DFT results

MgO (magnesium monoxide) (space group Fm-3m, cubic), (001) facet, 12.6 Å film; DFT-r2SCAN (remark: doubtful: it includes the strain energy of another functional's geometry); surface energy γ 1.12 J/m^2; vs experiment: surface energy = 1.15 J/m² (rock-salt, (001) face)
SiC (carborundum) (space group P6_3/mmc, hexagonal); DFT-PBE; enthalpy of formation 0.54 eV/atom; vs experiment: SiC (phase not stated): formation enthalpy = -65.3 kJ/mol (298 K, marked uncertain)
Li4C2SO5 (space group C2, monoclinic); MACE-MPA-0 (machine-learned potential); bulk modulus K 37 GPa
InCl (space group Cmcm), Te substituting for Cl, 1 in 12; DFT-r2SCAN; lattice parameter along the a axis 4.435 Å; b-axis lattice constant 12.13 Å; lattice constant c 4.283 Å; average nearest-neighbor distance at the 5-coordinate dopant site 3.067 Å; relative change in volume per atom -2.012 %
Rb4PtPdC4 (space group P-3m1), (11-20) surface, 10.7 Å film; revPBE (remark: doubtful: it includes the strain energy of another functional's geometry); surface energy γ 0.33 J/m^2
TiAl2 (space group Cmmm), (010) surface, 6.0 Å film; DFT-PBEsol; work function Φ 4.29 eV
SnHfS4 (space group C2/m, monoclinic), Al atom occupying a Sn lattice site (Al_Sn), 16.7% Al; PBE+D3(BJ); lattice parameter along the a axis 12.86 Å; b-axis lattice constant 3.612 Å; lattice constant c 6.337 Å; average nearest-neighbor distance at the 6-coordinate dopant site 2.453 Å; relative change in volume per atom -2.683 %
GeSi3O8 (space group P-4, tetragonal), B atom occupying a Si lattice site (B_Si) (site 2 of 2), 1 in 6; HSE06@PBE; calculated widest gap in the density of states around E_F 4.481 eV; calculated electronic gap between occupied and empty levels 1.957 eV; M_tot per cell 1 μ_B; maximum local spin moment 0.270 μ_B
BiSb3Se4Te2, two-dimensional structure; PET-MAD-S 1.6 (machine-learned potential); ΔE_mix vs. isostructural 2D Bi2Se2Te and 2D Sb2Se2Te -1.062 meV/atom
SiO2 (silicon(IV) oxide) (space group P1, triclinic), P atom occupying an O lattice site (P_O) (site 6 of 8), 1 in 16; DFT (LDA) (remark: doubtful: it includes the strain energy of another functional's geometry); substitution energy E_sub 6.10 eV
Ge4TeSe3 (space group R3m, rhombohedral); DFT-PBE; harmonic mean of the directional hole effective masses 0.265 m_0; ΔE_mix vs. R3m GeTe and R3m GeSe 15.03 meV/atom
Co6Ir(100) surface (space group C2/m, monoclinic), 8.2 Å film; DFT-PBE; magnetic moment per atom 1.52 μB/atom